First-principles data

bare Pt(111), reaction Ru(dmbd)(CO)3 → Ru(dmbd)(CO)2* + CO* (dissociative adsorption; dmbd = 2,3-dimethylbutadiene), 1.07 nm² cell / RPBE//r2SCAN+rVV10 (remark: r2SCAN+rVV10 missed its lab check on barriers; its electronic state is in doubt) / activation energy with respect to the adsorbed reactant 0.11 eV / saddle-point energy relative to the separated reactants 0.05 eV / activation energy of the reverse reaction 0.64 eV
amorphous Al2O3 surface bearing 7.2 OH groups per nm², reaction O-[C3H9Si]* + Mo(NtBu)2(NMe2)2 → O-Mo(NtBu)2(NMe2)* + [C3H9Si]NMe2 (Mo(NtBu)2(NMe2)2 = bis(tert-butylimido)bis(dimethylamido)molybdenum) at a full inhibitor layer of (dimethylamino)trimethylsilane (bound by SiMe3(NMe2) + H* → SiC3H9* + C2H7N; 2.7 per nm²), surface cell area 1.11 nm² / rev-vdW-DF2//r2SCAN+rVV10 (remark: not checked against measurements; crowded by its periodic images; one patch of a glass that a learned potential made; the slab has a lower form) / energy barrier with respect to the adsorbed state 2.35 eV
hydroxylated m-ZrO2(-111), bridging OH coverage 4.5 nm⁻², reaction O-H* + HfI4 → O-HfI3* + HI, surface cell area 1.33 nm² / HSE06-D3(BJ)//r2SCAN+rVV10 (remark: r2SCAN+rVV10 missed its lab check on barriers; a lower path may exist; includes a rearrangement of the surface; other bonds change too) / energy barrier with respect to the adsorbed state 1.37 eV
hydroxylated anatase TiO2(001), with 4.7 terminal OH per nm², reaction (O)2TiCl2* + H2O → (O)2TiCl(OH)* + HCl (co-reactant's ligand exchange; following O-H* + TiCl4 → O-TiCl3* + HCl and then O-H* + O-TiCl3* → (O)2TiCl2* + HCl; the grafted Ti is bonded to two O of the surface), 1.28 nm² cell / HSE06-D3(BJ)//r2SCAN+rVV10 (remark: r2SCAN+rVV10 missed its lab check on barriers) / activation energy with respect to the adsorbed reactant 0.59 eV / saddle-point energy relative to the separated reactants -0.07 eV / reverse reaction barrier relative to the adsorbed product state 0.09 eV / E_a,overall incl. desorption (largest energy increase from any state to a later one) 0.92 eV
unrelaxed (coherent) Si0.75Ge0.25(001)-(2×1) layer with the in-plane lattice of Si, −1.0% strain, Cl-terminated surface, reaction GeH4(g) + Cl* → H* + GeH3Cl(g) (exchange with a surface group; the two bonds swap partners) at a surface Si atom, 2.36 nm² supercell / rev-vdW-DF2//r2SCAN+rVV10 (remark: not checked against measurements; one random arrangement of the alloy) / activation energy with respect to the adsorbed reactant 1.46 eV / saddle-point energy relative to the separated reactants 1.35 eV / reverse reaction barrier relative to the adsorbed product state 1.12 eV / E_a,overall incl. desorption (largest energy increase from any state to a later one) 1.46 eV
amorphous SiO2 dried to 1.4 free OH per nm², with strained Si atoms exposed, reaction O-H* + GeH4 → O-GeH3* + H2, surface cell area 1.45 nm² / ωB97M-V//r2SCAN+rVV10 (remark: r2SCAN+rVV10 missed its lab check on barriers; one patch of a glass that a learned potential made; the slab has a lower form) / energy barrier with respect to the adsorbed state 2.06 eV / E_TS − E(separated reactants) 1.71 eV
amorphous HfO2 surface bearing 6.7 OH groups per nm², reaction O-H* + Ru(EtCp)(NC4H4) → O-Ru(NC4H4)* + EtCpH (Ru(EtCp)(NC4H4) = (ethylcyclopentadienyl)(pyrrolyl)ruthenium), surface cell area 1.19 nm² / r2SCAN+rVV10 (remark: this method missed its lab check on barriers; one patch of a glass that a learned potential made) / energy barrier with respect to the adsorbed state 2.37 eV / E_TS − E(separated reactants) 0.48 eV
β-ZrF4(100), ligand transfer F* + AlH(CH3)2 → H* + AlF(CH3)2, which hands H to a top Zr atom (originally bonded to 6 F), 1.54 nm² cell / RPBE//r2SCAN+rVV10 (remark: r2SCAN+rVV10 missed its lab check on barriers; a higher saddle may lie on the way; a lower path may exist) / reaction barrier with respect to the adsorbed reactant 0.56 eV / transition-state energy vs. reactants at infinite separation -0.03 eV / activation energy of the reverse reaction, measured from the adsorbed products 0.27 eV / E_a,overall (largest rise from any state to a later one, incl. desorption) 1.18 eV
otherwise clean Ge(001)-2×1, with one B atom as the first atom's partner in its dimer, reaction Cl* + H* → HCl(g) (recombinative desorption) at neighbouring atoms of two dimers in one row (Ge-Cl and Ge-H), 2.56 nm² cell / r2SCAN+rVV10 (remark: this method missed its lab check on barriers) / energy barrier 1.66 eV / reverse reaction barrier relative to the adsorbed product state 0.10 eV / E_a,overall incl. desorption (largest energy increase from any state to a later one) 1.80 eV
bare GaAs(110), reaction Mg(C5H5)2(g) → MgC5H5* + C5H5* (dissociative adsorption; MgC5H5 goes to the As atom and C5H5 to the Ga atom) at two bonded surface atoms (bare Ga and bare As), 1.35 nm² supercell / HSE06-D3(BJ)//r2SCAN+rVV10 (remark: r2SCAN+rVV10 missed its lab check on barriers; the saddle covers only part of the step) / activation energy with respect to the adsorbed reactant 0.53 eV / saddle-point energy relative to the separated reactants -0.44 eV / activation energy of the reverse reaction 0.66 eV / overall reaction barrier, maximum energy rise from any state to a subsequent state 0.53 eV
clean TiN(100) surface, reaction C5H13O2Si* → C3H7* + C2H6O2Si* at a full inhibitor layer of trimethoxy(propyl)silane (bound by Si(nPr)(OMe)3 → SiC5H13O2* + CH3O*; 1.7 per nm²), surface cell area 1.78 nm² / r2SCAN+rVV10 (remark: this method missed its lab check on layers' densities and losses; an unconfirmed saddle; the saddle may be that of another motion) / energy barrier 1.63 eV
amorphous Si2N2O (1.7 NH2/nm², 3.4 OH/nm², 3.4 NH/nm²), reaction N-H* + Hf(NEtMe)4 → N-Hf(NEtMe)3* + HNEtMe (Hf(NEtMe)4 = tetrakis(ethylmethylamido)hafnium), surface cell area 1.18 nm² / rev-vdW-DF2//r2SCAN+rVV10 (remark: r2SCAN+rVV10 missed its lab check on barriers; crowded by its periodic images; its edge-sharing tetrahedra may be unusually reactive; one patch of a glass that a learned potential made; the slab has a lower form) / energy barrier with respect to the adsorbed state 0.40 eV / E_TS − E(separated reactants) -0.74 eV
slab of Si0.5Ge0.5(100) with OH and H bonded to the Si and Ge atoms of each dimer, respectively, on alternating sides of the row, etch step (*Ge)(*GeH)(*Si)Si(OH) + HCl(g) → (*Ge)(*GeH)(*Si)SiCl + H2O(g) (HCl replacing OH), 1.22 nm² surface cell, reaction at Si breaking its 1.66 Å bond, initial-state bond distances 1.66 Å (O), 2.36 Å (Si), 2.40 Å (Ge) and 2.47 Å (Ge) / RPBE//r2SCAN+rVV10 (remark: r2SCAN+rVV10 missed its lab check on barriers; one random arrangement of the alloy) / reaction barrier measured from the adsorbed initial state 0.98 eV / relative TS energy (separated reactants = 0) 0.83 eV / activation energy of the reverse reaction starting from the adsorbed products 0.93 eV
hydroxylated β-Ga2O3(010), with 5.8 terminal OH and 5.8 bridging OH per nm², reaction O-H* + ZnMe2 → O-ZnMe* + CH4 (first ligand exchange), 1.37 nm² cell / ωB97M-V//r2SCAN+rVV10 (remark: r2SCAN+rVV10 missed its lab check on barriers) / activation energy with respect to the adsorbed reactant 0.45 eV / saddle-point energy relative to the separated reactants -0.30 eV / reverse reaction barrier relative to the adsorbed product state 1.83 eV / E_a,overall incl. desorption (largest energy increase from any state to a later one) 0.45 eV
clean (001) surface of germanium with 2×1 periodicity, reaction Sn (second layer) + Ge (top layer) → Sn (top layer) + Ge (second layer) (direct exchange between the top two layers; the two bonded atoms swap places directly, with no adatom or vacancy to help), 2.56 nm² supercell / RPBE//r2SCAN+rVV10 (remark: not checked against measurements; a bare dimer is flat rather than buckled in some state; a structure isn't fully relaxed; its electronic state is in doubt) / energy barrier 0.97 eV / activation energy of the reverse reaction 1.20 eV / overall reaction barrier, maximum energy rise from any state to a subsequent state 1.02 eV
Si(100) 2×1 with both atoms of every dimer bearing one H, etch step H2O2(g) → H2O (near the surface, with no covalent bond to it) + O (on its neighbour Si and a further Si), with the surface's Si-Si parted (the first reaction of H2O2 near the Si-Si back bond of (*Si)2(*SiH)SiH), 1.18 nm² supercell / RPBE//r2SCAN+rVV10 (remark: r2SCAN+rVV10 missed its lab check on barriers; another bond may react more easily) / reaction barrier with respect to the adsorbed reactant 0.81 eV / transition-state energy vs. reactants at infinite separation 0.95 eV / activation energy of the reverse reaction 4.93 eV / overall activation energy, taken as the largest climb from any state to a later one 0.95 eV
amorphous Ta2O5 with 4.7 OH per nm², reaction C5H7O2* + H2 → Hacac + H* at a full inhibitor layer of acetylacetone (enol) (bound by Hacac + OH* → C5H7O2* + H2O; 3.1 per nm²), 1.27 nm² cell / optB88-vdW//r2SCAN+rVV10 (remark: r2SCAN+rVV10 missed its lab check on layers' densities and losses; one patch of a glass that a learned potential made; the slab has a lower form) / energy barrier with respect to the adsorbed state 1.27 eV / E_TS − E(separated reactants) 1.14 eV / final-state energy with products adsorbed, relative to reactants at infinite separation 1.15 eV / ΔE_rxn (separated reactants → separated products) 2.34 eV / E_des of the gaseous product 1.19 eV
Cu(100) with 5.9 Cl/nm² on the terrace, etch step *CuCl + *Cl → CuCl2(g) (the Cu is an adatom, and takes Cl from the terrace), 1.01 nm² supercell / RPBE//r2SCAN+rVV10 (remark: not checked against measurements) / reaction barrier 0.00 eV / activation energy of the reverse reaction, measured from the adsorbed products 0.43 eV
otherwise H-covered Ge(001)-2×1, reaction Cl* + H* → HCl(g) (recombinative desorption; both atoms leave one Ge atom) with both atoms from the first of two neighbouring top atoms that aren't dimerised (GeH-Cl and GeH-H), 2.56 nm² cell / ωB97M-V//r2SCAN+rVV10 (remark: r2SCAN+rVV10 missed its lab check on barriers) / energy barrier 2.22 eV / reverse reaction barrier relative to the adsorbed product state 0.74 eV
β-Si3N4(0001) surface with 6.0 NH2/nm² and 6.0 NH/nm², reaction N-Ta(NMe2)4* + NH3 → N-Ta(NH2)(NMe2)3* + HNMe2 (co-reactant's ligand exchange; following N-H* + Ta(NMe2)5 → N-Ta(NMe2)4* + HNMe2; the grafted Ta is bonded to one NH of the surface), 1.50 nm² supercell / HSE06-D3(BJ)//r2SCAN+rVV10 (remark: r2SCAN+rVV10 missed its lab check on barriers) / activation energy with respect to the adsorbed reactant 0.97 eV / saddle-point energy relative to the separated reactants 0.64 eV / reverse reaction barrier relative to the adsorbed product state 0.84 eV / E_a,overall incl. desorption (largest energy increase from any state to a later one) 0.97 eV
SnF4(001), ligand transfer F* + SiHCl(CH3)2 → Cl* + SiHF(CH3)2, which hands Cl to a top Sn atom (originally bonded to 6 F), 1.65 nm² cell / RPBE//r2SCAN+rVV10 (remark: r2SCAN+rVV10 missed its lab check on barriers; a higher saddle may lie on the way) / reaction barrier with respect to the adsorbed reactant 0.96 eV / transition-state energy vs. reactants at infinite separation 0.93 eV / activation energy of the reverse reaction, measured from the adsorbed products 1.26 eV
H-passivated 4H-SiC(000-1), reaction SiHCl(g) + H* → SiH2Cl* (insertion in a surface bond) at a surface C atom, 0.98 nm² supercell / ωB97M-V//r2SCAN+rVV10 with a CCSD(T) cluster correction (remark: not checked against measurements) / activation energy with respect to the adsorbed reactant 1.10 eV / saddle-point energy relative to the separated reactants 0.77 eV / activation energy of the reverse reaction 3.32 eV / overall reaction barrier, maximum energy rise from any state to a subsequent state 1.10 eV
a-MoO3 surface (4.1 OH nm⁻²) representing the native oxide of molybdenum, reaction O-H* + butanal → O-(butanal·H)*, surface cell area 1.46 nm² / optB88-vdW//r2SCAN+rVV10 (remark: r2SCAN+rVV10 missed its lab check on barriers; from a constrained structure, not a true saddle; one patch of a glass that a learned potential made) / energy barrier with respect to the adsorbed state 0.51 eV / E_TS − E(separated reactants) -0.64 eV
bare Ru(0001), reaction NMe2* + H* → HNMe2 (ligand's removal by adsorbed hydrogen; following HNMe2 → NMe2* + H*), 1.01 nm² cell / r2SCAN+rVV10 (remark: not checked against measurements) / energy barrier 1.50 eV / reverse reaction barrier relative to the adsorbed product state 1.21 eV / E_a,overall incl. desorption (largest energy increase from any state to a later one) 1.89 eV
AlOF in the amorphous phase, ligand transfer F* + TiCl4 → Cl* + TiFCl3, which hands Cl to a top Al atom (originally bonded to 4 F and 2 O), 1.39 nm² supercell / RPBE//r2SCAN+rVV10 (remark: r2SCAN+rVV10 missed its lab check on barriers; a higher saddle may lie on the way; a lower path may exist; one site of one small amorphous model; the barrier may be largely the molecule's release from another site; the starting site has a lower form) / reaction barrier with respect to the adsorbed reactant 2.02 eV / transition-state energy vs. reactants at infinite separation 1.93 eV / activation energy of the reverse reaction, measured from the adsorbed products 0.86 eV
bare AlN(11-20), reaction Be (adatom) + Al (top layer) → Be (top layer) + Al (adatom) (an adatom's exchange into the top layer), 1.07 nm² supercell / r2SCAN+rVV10 (remark: not checked against measurements) / energy barrier 1.22 eV / activation energy of the reverse reaction 1.66 eV
clean (001) surface of silicon with 2×1 periodicity, reaction AsH3(g) → AsH2* + H* (dissociative adsorption; AsH2 goes to the Si atom and H to the P atom) at the two atoms of one dimer (bare Si and bare P), 2.36 nm² supercell / r2SCAN+rVV10 (remark: this method missed its lab check on barriers; the adsorbed state is at another site) / activation energy with respect to the adsorbed reactant 0.95 eV